Computed values

## SiO2 on Si(001) (model 2), Si atom (bonded to 4 Si at 2.33 to 2.36 Å; 2.6 Å from the defect's centre; 6.5 Å into the Si from the interface) at interstitial H (charge -1; 9.1 Å into the Si from the interface) in a stack
r2SCAN ΔSCF on HSE06 geometries results
remark: atoms' shifts narrowly missed their lab check; one small model of the interface; the frozen core made Si's shifts 12% too large in test molecules
Si 2p chemical shift relative to the same atom in the absence of the defect: -0.57 eV

## 6.7 Cl atoms/nm² at the interface between CsCl-type RuSi(110) and CsCl-type RuSi(110), listed from the bottom up, close-packed rows parallel
RPBE results
remark: the same calculation in r2SCAN missed its lab check; an idealized interface; the parted faces rebuild; a small or negative work is unsure
W_sep (weakest cleavage plane): 0.09 J m⁻²

## β-silicon nitride, Si_i defect, charge +3, spin 1/2, about Cs symmetry, nucleus: Si with 4 N at 1.64 to 1.81 Å and 2 Si at 2.44 to 2.46 Å, part of the defect, 2.46 Å from the atom with the most spin
PBEsol on HSE06 geometries results
remark: the isotropic part lacks core polarization
²⁹Si isotropic hyperfine coupling constant: -5.86 MHz
anisotropic ²⁹Si hyperfine constant b (A∥ = a + 2b): 0.27 MHz

## beta-MgAgSb in P4/nmm, r2SCAN structure
r2SCAN results
product of bulk resistivity and electron mean free path for current along a, with constant mean free path: 68.4 ×10⁻¹⁶ Ω m²
ρ₀λ product along c (constant mean free path approximation): 76.6 ×10⁻¹⁶ Ω m²
ρλ product (constant mean free path, from the direction-averaged conductivity): 71.0 ×10⁻¹⁶ Ω m²